Calculations on monoclinic InGa₂AlAs₄ (Cm) ([001] axis strained uniaxially by +0.75%) with DFT (LDA) yield a harmonic mean of the directional hole effective masses of 0.080 m₀, an energy relative to the unstrained structure of 0.403 meV atom⁻¹ and a longitudinal stress in uniaxial tension (+) or compression (−) of 0.769 GPa.
With rSCAN, we obtain for monoclinic In₈Te₃Se₃S₂ (Pm) a harmonic mean of the directional hole effective masses of 0.220 m₀.
Calculations on 3C-SiC (F-43m) with DFT (r2SCAN) yield a harmonic mean of the directional hole effective masses of 0.476 m₀. In the lab, it shows a hole mass of 0.45 m_e (3C).
Calculations on triclinic HfZrSi₂N₄O₂ (P1) with DFT (PBE) yield a harmonic mean of the directional hole effective masses of 1.421 m₀.
With BLYP+D3(BJ), we obtain for monoclinic KLaSiS₄ (P2₁/m) (under uniaxial strain of -1.5% in the [100] direction, other dimensions fixed) (remark: doubtful) a harmonic mean of the directional hole effective masses of 0.720 m₀.
With DFT (PBE), we obtain for orthorhombic La₂YAl₃O₉ (Cmmm) (biaxially strained by +1% in the (001) plane) (remark: doubtful) a harmonic mean of the directional hole effective masses of 0.873 m₀.
Calculations on Cs6OCl4 (R-3c) with DFT (LDA) (remark: doubtful) yield a harmonic mean of the directional hole effective masses of 5.123 m₀.
With DFT (PBEsol), we obtain for monoclinic ordered Hf₀.₅Zr₀.₅O₂ (P2₁/m) (biaxially strained by +0.8% in the (001) plane) a harmonic mean of the directional hole effective masses of 1.186 m₀, an energy relative to the unstrained structure of 1.104 meV atom⁻¹ and a mean in-plane stress σ∥ (positive = tensile) of 2.323 GPa.